We ran MACE-MPA-0+D3(BJ) (machine-learned potential) on BaPbHgO2Br2 in Cm, no. 8 and found that its G_VRH is 14.47 GPa, its isotropic Young's modulus in the Voigt–Reuss–Hill (VRH) scheme is 38.12 GPa, its VRH Poisson's ratio is 0.317, its longitudinal sound speed in the polycrystalline material is 2.792 km s⁻¹, its shear sound speed (polycrystalline) is 1.445 km s⁻¹ and its elastic Debye temperature θ_D is 164.2 K.
When BeCu2Cl4 in I-42m is calculated with GFN1-xTB (tight binding), the G_VRH is 10.05 GPa, the isotropic Young's modulus in the Voigt–Reuss–Hill (VRH) scheme is 27.44 GPa, the elastic tensor component C11 is 40.93 GPa, the elastic tensor component C12 is 27.21 GPa, the elastic tensor component C13 is 31.77 GPa and the elastic tensor component C33 is 46.41 GPa.
We ran vdW-DF-cx on CdIn2SiAs4 in I-42m and found that its G_VRH is 26.26 GPa, its isotropic Young's modulus in the Voigt–Reuss–Hill (VRH) scheme is 68.16 GPa, its elastic tensor component C11 is 81.68 GPa, its elastic tensor component C12 is 43.07 GPa, its elastic tensor component C13 is 45.65 GPa and its elastic tensor component C33 is 74.27 GPa.
We ran SevenNet-0 (machine-learned potential) on ZnN6 in C2, no. 5 and found that its G_VRH is 6.57 GPa, its isotropic Young's modulus in the Voigt–Reuss–Hill (VRH) scheme is 17.67 GPa and its VRH Poisson's ratio is 0.345.